DFT results

Calculations on In4AlP5 [R3m] (+2% uniaxial strain along [0001], other dimensions held) with PBEsol yield an electron effective mass of 0.07 electron masses.